First-principles data

compound & space group & theory & mixing enthalpy with respect to Pm Bi2Sb2STe5 and Pm Bi2Sb2SSe5 [meV atom⁻¹] \\
\hline
Bi2Sb2STe3Se2 & Pm, No. 6 & PBE+D3(BJ) & 5.055 \\